## TaS2/monolayer Bi2Se3 contact
r²SCAN+rVV10 results
unrelaxed work of separation: 0.269 J/m²
spacing: 3.23 Å
work function of the contact: 6.13 eV
change of vacuum level on adding the sheet: -0.247 eV